First-principles data

rev-vdW-DF2 gives C6H12N2PdS4 (P-1) (P = 4.5 GPa) (remark: doubtful) a conduction-band effective mass of 2.23 m_e.
DFT-HSE06 predicts that Ni2V2O7 (C2/c) (remark: not the ground state) has a conduction-band effective mass of 1.93 m_e.
r2SCAN+D3(BJ) gives C2H6Hg2O6S2 (C2/c) (P = 6 GPa) a conduction-band effective mass of 0.74 m_e.
rSCAN gives SnS (P21/m) (+1% isotropic strain within the (001) plane) a conduction-band effective mass of 0.22 m_e. When unstrained SnS (orthorhombic, Pnma) is measured, the electron mass is 0.45 m_e (density-of-states).
r2SCAN+rVV10 gives CdMg7S6Se2 (P3m1) a conduction-band effective mass of 0.32 m_e.
DFT (LDA) predicts that ordered Hf0.75Ti0.25S2 (R-3m) has a conduction-band effective mass of 0.52 m_e.
rVV10 predicts that HfTiPtS6 (Cm) (remark: doubtful) has a conduction-band effective mass of 1.64 m_e.
r2SCAN+rVV10 predicts that hexagonal Ge2Bi2Te5 (P-3m1) (-2.4% isotropic strain within the (0001) plane) has a conduction-band effective mass of 0.16 m_e.